DFT results

- BiSr8Sb5 (I-4), neutral O in an interstitial position, 28 atoms per supercell: HSE06 density of states within about 0.4 eV of the Fermi level 0.467 states/eV per atom
- AgRhCaSrN (Pmmm): optB86b-vdW density of states within about 0.4 eV of the Fermi level 0.390 states/eV per atom
- Zr3NO (R-3), neutral interstitial Zr, 30 atoms per supercell: LDA density of states within about 0.4 eV of the Fermi level 0.451 states/eV per atom
- La5Ru2Ga (Fmmm), Y substituting for La (site 1 of 3), 1 in 20: r²SCAN density of states within about 0.4 eV of the Fermi level 0.854 states/eV per atom
- Au7In6Sn2 (R3), Zn substituting for In (11-fold site), 1 in 12: LDA density of states within about 0.4 eV of the Fermi level 0.378 states/eV per atom
- PdRhCa2N (P4/mmm), neutral vacancy on the Pd sublattice, 40 atoms per supercell: r²SCAN+SOC (remark: doubtful: the average over energy may be far from the value at the Fermi level itself, and can even change the other way) density of states within about 0.4 eV of the Fermi level 0.402 states/eV per atom
- Ba2Zn2SiSn (P-6m2), Eu replacing Ba, 1/8 substitution: r²SCAN density of states within about 0.4 eV of the Fermi level 0.553 states/eV per atom, spin polarisation near the Fermi level 49.62 %, net spin moment of the cell 7.121 μB, largest spin moment on one atom 6.955 μB
- WPt9In2 (P4/mmm), neutral Pt vacancy (site 2 of 4), 24-atom cell: TASK density of states within about 0.4 eV of the Fermi level 0.439 states/eV per atom
- Rh4MgSr2As3 (C222), Ag replacing Rh (site 2 of 3), 1/12 substitution: HSE06 density of states within about 0.4 eV of the Fermi level 0.421 states/eV per atom
- In7Pt2Ca (I4/mmm): vdW-DF-cx density of states within about 0.4 eV of the Fermi level 0.358 states/eV per atom
- Pd7GaAs2Te2 (I4/mmm), Se substituting for Te, 1 in 4: AM05 density of states within about 0.4 eV of the Fermi level 0.336 states/eV per atom
- GaIn5P2Sb4 (P1): optB88-vdW density of states within about 0.4 eV of the Fermi level 0.071 states/eV per atom
- potassium hexafluoroplatinate(V) (R-3m), Sr replacing K, 12.5% Sr substitution: HSE06 (remark: doubtful: the cells may be in different spin or electronic states, so their differences needn't come from the stated change) density of states within about 0.4 eV of the Fermi level 0.453 states/eV per atom
- VLaN2 (P31): HSE12s density of states within about 0.4 eV of the Fermi level 0.463 states/eV per atom
- γ-Ti3O5 (C2/c), Pt substituting for Ti (site 2 of 2), 1 in 12: GGA-PBEsol density of states within about 0.4 eV of the Fermi level 0.476 states/eV per atom
- InSc4C2S (P-6m2), neutral N in an interstitial position, 32 atoms per supercell: r²SCAN density of states within about 0.4 eV of the Fermi level 0.279 states/eV per atom
- BaZnGa2Al (I-4m2), neutral Al-on-Zn antisite, 25-atom cell: r²SCAN-L density of states within about 0.4 eV of the Fermi level 0.302 states/eV per atom
- Pb4Zr3HfMg8 (I4/mmm): r²SCAN density of states within about 0.4 eV of the Fermi level 0.450 states/eV per atom, energy of mixing from Mg2HfPb and Mg2ZrPb in the P4/mmm structure -0.573 meV/atom
- Nb2Ta6Ti (P-3m1): r²SCAN density of states within about 0.4 eV of the Fermi level 1.327 states/eV per atom
- Hf4Zr3N7 (C2/m), neutral Zr-on-Hf antisite (site 2 of 2), 42-atom cell: GGA-PBEsol density of states within about 0.4 eV of the Fermi level 0.316 states/eV per atom
- HfTi2RuO8 (Pmmm), Zr substituting for Ti (site 2 of 2), 1 in 6: r²SCAN (remark: not the ground state) density of states within about 0.4 eV of the Fermi level 0.120 states/eV per atom, spin polarisation near the Fermi level -97.16 %, net spin moment of the cell 6 μB, largest spin moment on one atom 1.269 μB
- Al5Ag2Sr (Immm), neutral vacancy on the Sr sublattice, 32 atoms per supercell: HSE06 density of states within about 0.4 eV of the Fermi level 0.257 states/eV per atom
- Hf3Ge2 (P4/mbm): HSE06 density of states within about 0.4 eV of the Fermi level 0.497 states/eV per atom
- Ni2CaO5 (Pmmn): vdW-DF2 density of states within about 0.4 eV of the Fermi level 0.380 states/eV per atom, spin polarisation near the Fermi level -10.48 %, largest spin moment on one atom 0.719 μB